| Crystal | Symmetry | Case | Theory | Remark | Result |
|---|---|---|---|---|---|
| Ir$_3$Sn$_2$Pb | R32 | - | r2SCAN | without LO-TO splitting | ω$_{max}$(Γ) 191 1/cm |
| CdZn3Se2Te2 | Pm | - | SOGGA | - | orientationally averaged effective hole mass (harmonic average) 0.182 m0 |
| SrHfCuAs$_2$ | I$\bar{4}$m2 | - | vdW-DF2 | - | calculated energy gap 0.00 eV |
| CaBiS$_3$ | C2/m | - | r2SCAN | without LO-TO splitting | ω$_{max}$(Γ) 422 1/cm |
| NdPdGa$_6$ | P4/mmm | - | SevenNet-l3i5 (machine-learned potential) | - | volume per atom 19.3 A^3/atom |
| NiSnF$_6$ | R$\bar{3}$ | at 2.5 GPa | HSE06 | - | dilatation ΔV/V -9.604 % |
| Sr$_2$AgZn | Amm2 | - | rev-vdW-DF2 | - | S-wave velocity of the polycrystalline material 1.689 km/s; θ$_D$ from elastic constants 177.9 K |
| KAuS$_3$ | C2/c | - | PBEsol | - | volume per atom 25.5 A^3/atom |